Calculated properties

We ran LAK on r2SCAN geometries on an In atom (bonded to 6 O at 2.15 to 2.28 Å) in amorphous oxide with a metal composition of In:Ga:Zn = 1:4:1 (quenched, defect-free, sample ID 4) (remark: such values missed their lab check, which had only other elements; a learned potential made the glass) and found that its quadrupole coupling constant C_Q of ¹¹⁵In is 70 MHz.
We ran PBEsol on the band of the antisymmetric W-F stretch of F bonded to Ru and W (the lower in wavenumber of 2 such; one mode per cell) at the reacting site before the step WF5* → WF4* + F* (earlier: WF6 dissociates at its bond to F) on bare Ru(0001) surface (cell area 1.0 nm²) and found that its mean length of the bonds involved in the stretch is 2.019 angstrom.
We ran optB86b-vdW on r2SCAN geometries on vacancy-mediated migration of yttrium in cubic Mo3Al [Pm-3n] (on the Mo sublattice, in a pair with one Mo vacancy) (remark: the same calculation in r2SCAN missed its lab check) and found that its activation energy for diffusion with a frozen-in vacancy concentration is 2.81 eV.
We ran rev-vdW-DF2 + harmonic transition-state theory on Cl migration toward the interior of Al3Sc at its Al/Sc-terminated (111) facet (1.1 Cl/nm², surface → subsurface (2.15–4.3 Å), most stable sites) (remark: not checked against measurements; the saddle leads to a state with a displaced host atom) and found that its decimal logarithm of the rate constant k in reciprocal seconds at 200 °C is -41.6, its decimal logarithm of the rate constant k in reciprocal seconds at 300 °C is -32.2 and its decimal logarithm of the rate constant k in reciprocal seconds at 400 °C is -25.7.
We ran r²SCAN on interstitial Pd in a-SiCN:H with 39 at.% H (charge +1 e, most stable site in each amorphous cell, cell-averaged) (remark: the glass is a bond-switching model) and found that its Pd Bader charge is -0.03 e and its M_tot is 1 μ_B.
We ran BEEF-vdW on rev-vdW-DF2 geometries on an ordered monolayer of the phosphonic acid C11H26NO3P (R-PO(OH)2 → RPO3H* + H*, R = 11-aminoundecyl, H* on a surface anion) on bare α-Al2O3(0001) (3.41 molecules per nm², 2 per cell) (remark: this kind of calculation missed its lab check; such changes were mostly too negative; protons moved, so the layer isn't quite the equation's product; includes a rearrangement of the surface) and found that its ΔΦ (vacuum level shift, no band bending) is -0.40 eV.
We ran LDA on tetragonal HfO2:Al,P (P42/nmc, 3.12% Al and 3.12% P relative to all cations) (zero external stress, random alloy modelled by one Hf30AlPO64 SQS) (remark: not checked against measurements; the tetragonal cell is distorted, and is tetragonal only on average) and found that its average ion-clamped dielectric constant ε∞ is 5.07.
We ran r²SCAN on an O atom (bonded to 2 Ga and 1 Zn; 2.79 Å from the defect) (the lower in shift of 2 such) at an O vacancy with one H 3.9 Å away (charge -1; as H on metal; the missing O was bonded to 3 Ga; the metals nearest to the vacant site are Ga at 1.3 Å, Ga at 1.5 Å, Zn at 1.8 Å, Zn at 3.2 Å and Zn at 3.3 Å) in non-crystalline Ga-Zn oxide of metal composition Ga:Zn = 1:1 (remark: not checked against measurements; a learned potential made the glass; metals trap two of the electrons; without the cell's charged background, about 0.2 eV higher per unit of positive charge; with the core hole its sign may differ) and found that its initial-state O 1s core-level binding energy shift relative to the O average in the defect-free film is -0.25 eV and its initial-state contribution to the O 1s binding energy shift, referenced to the same atom with no defect present is -0.19 eV.
We ran r2SCAN on r2SCAN+rVV10 geometries on intact adsorbed RuCp2 on bare Rh(111) (coverage 1.01 per nm²) (remark: partly dissociated, with a bond stretched by over 18%; at best metastable, as a reacted form is lower) and found that its Φ (with adsorbate) is 3.74 eV.
When a Ga atom (bonded to 5 O; to 4 O without the defect; 2.45 Å from the defect) at interstitial H (charge +1; as a hydroxyl; nearest metals Ga at 2.4 Å, Ga at 2.4 Å, Ga at 2.5 Å, Ga at 2.9 Å and Zn at 3.1 Å) in non-crystalline Ga-Zn oxide of metal composition Ga:Zn = 5:1 is calculated with r²SCAN (remark: not checked against measurements; a learned potential made the glass; without the cell's charged background, about 0.2 eV higher per unit of positive charge; with the core hole its sign may differ), the initial-state Ga 1s core-level binding energy shift relative to the Ga average in the defect-free film is 0.67 eV and the initial-state contribution to the Ga 1s binding energy shift, referenced to the same atom with no defect present is 0.46 eV.
We ran PBEsol ΔSCF on r2SCAN+rVV10 geometries on a surface Hf atom (bonded to 4 O and 2 F, and to O of the adsorbate; 3.3 Å below the adsorbate-free surface's top heavy atom) beside intact adsorbed hexafluoroacetylacetone (enol) on amorphous HfO2 with 6.7 F atoms/nm² (adsorption density 0.84 nm⁻²) (remark: its lab check passed, but had no case like this; one small patch, and a learned potential made the glass; the surface is metastable, as it has a lower form; a bond of the surface opens; less sure for a transition metal in a compound) and found that its Hf 4f7/2 chemical shift referenced to the substrate's own Hf 4f7/2 line is 0.85 eV.
When Si on Al's site near the interface of Al2O3 on Si(001) (1.6 Å into the amorphous Al2O3 from interface 2, the lower (001) face of Si against Al2O3, at a site bonded to 4 O) is calculated with HSE06 (remark: one site in one model), the total spin moment in charge state -1 is 0.00 μ_B, the shortest interatomic distance from the Si atom to a bonded neighbour, O, charge state -1 is 1.590 angstrom and the IAO charge of the Si atom, charge state -1 is 1.42 e.
When the reaction O-WF5* + H2Se → O-WF4(SeH)* + HF (co-reactant's ligand exchange; following O-H* + WF6 → O-WF5* + HF; the grafted W is bonded to one O of the surface) on α-cristobalite SiO2(101) with 4.9 single silanols per nm² (1.63 nm² cell) is calculated with HSE06-D3(BJ)//r2SCAN+rVV10 with a ωB97M-V cluster correction (remark: r2SCAN+rVV10 missed its lab check on barriers; a higher saddle may lie on the way), the intrinsic activation energy (adsorbed state to transition state) is 1.16 eV, the transition-state energy relative to the separated reactants is 0.74 eV, the reverse activation energy relative to the adsorbed products is 0.50 eV and the effective activation barrier E_eff (maximum height of any state above any preceding state, desorption included) is 1.16 eV.
When a C atom (in C2H6N; bonded to 3 H and N, and to La of the surface; C-N 1.47 Å, C-surface La 3.06 Å) of the adsorbed product of the step Hf(NMe2)4 → Hf(NMe2)3* + NMe2* on pristine hexagonal La2O3(0001) (adsorption density 0.83 nm⁻²) is calculated with r2SCAN ΔSCF on r2SCAN+rVV10 geometries (remark: not checked against measurements; the product may have lower forms), the initial-state C 1s chemical shift relative to C bonded to 3 H and N in gaseous Hf(NMe2)4, averaged over 8 such sites is 0.20 eV.
When an additional gold atom in the amorphous Zr41Si11N48 matrix (initially placed in the largest voids and relaxed, averaged over sites) is calculated with RPBE on r2SCAN geometries (remark: the same calculation in r2SCAN missed its lab check; a learned potential made the glass; single hops understate the barrier to diffusion), the activation energy of the lowest-barrier elementary jump is 0.90 eV and the dissolution energy at the saddle point of the lowest-barrier hop, relative to bulk Au is 1.44 eV.
We ran r2SCAN+rVV10 on an O atom (bonded to H and C, and to Zn of the surface; donating an H bond to O) of intact adsorbed MeOH on clean (10-10) surface of wurtzite ZnO (adsorption density 0.75 nm⁻²) and found that its bonded O–H distance is 1.02 angstrom, its bonded O–C distance is 1.44 angstrom, its r(O_ads–Zn_surf) is 2.03 angstrom, its H-to-acceptor separation in the H bond donated to oxygen is 1.57 angstrom and its height above the topmost non-hydrogen atom of the adsorbate-free surface is 1.6 angstrom.